* I4/mmm OsAl2(001) on I-42d CuGaS2(110): r2SCAN+rVV10 work of separation 1.69 J/m², shortest distance across 2.31 Å, interface dipole -1.78 eV
* Cu3GeTe4(110) (space group #121): r2SCAN+rVV10 surface energy 0.60 J/m2
* TiH2(101) on monoclinic BiVO4(11-1): r2SCAN+rVV10 shortest distance across 1.93 Å, interface dipole 0.455 eV
* Hf(10-10)/GaSe monolayer junction: r2SCAN+rVV10 with HSE06 band edges (remark: the sheet didn't stay whole; this method failed a lab check: a barrier's change between two contacts, against spectra) electron barrier 1.59 eV, hole barrier 1.40 eV
* Ti3O4 (space group #139): r²SCAN energy of formation -3.02 eV/atom
* Cu3TaSe4(110) on CeO2(110): r2SCAN+rVV10 work of separation 0.878 J/m², shortest distance across 1.87 Å, interface dipole 1.08 eV
* ZnWO4(110) on Cs2SnCl6(110): r2SCAN+rVV10 work of separation 0.332 J/m², shortest distance across 2.42 Å, interface dipole 0.891 eV
* 2D heterostructure CdI2/HfSeS: r2SCAN+rVV10 binding energy 11.2 meV/Å², spacing 3.56 Å, interface dipole -0.0735 eV